Calculated properties

DFT-r2SCAN run on FePdPt (space group P4/mmm) finished: formation enthalpy = -0.26 eV per atom
DFT-r2SCAN run on Na4Li2Sc4S9 (space group P3m1), without spin polarization finished: formation enthalpy = -1.89 eV per atom
DFT-r2SCAN run on Mn2CoGe (space group Imm2) finished: formation enthalpy = -0.14 eV per atom
DFT-PBE run on K6AsI3 (space group P-31c) finished: formation enthalpy = -0.97 eV per atom
DFT-r2SCAN run on K2C3O7 (space group P21) finished: formation enthalpy = -1.64 eV per atom
DFT-r2SCAN run on Y5Zr3Ni16As12 (space group P-62m) finished: formation enthalpy = -0.89 eV per atom
DFT-PBEsol run on low-temperature 4H-strontium manganite finished: formation enthalpy = -2.39 eV per atom
DFT-PBE run on MoOsB4 (space group P-6m2) finished: formation enthalpy = -0.30 eV per atom